GGA-PBE run on β-PrZnPO (R-3m) finished: formation energy = -1.79 eV per atom
r2SCAN meta-GGA run on cubic CoBe4Si (F-43m) finished: magnetic moment = 0.00 μB per atom